DFT results

Q: What does r2SCAN give for AuMn in Pm-3m (on the lattice of NiMn)?
A: The computed bandgap is 0.00 eV.
As measured, unstrained AuMn (phase not stated) has a band gap of 0 eV (metallic, no gap).

Task: estimate the LDA result for GaAlAs₂ in P3m1.
Answer: volume 22.5 Å³/atom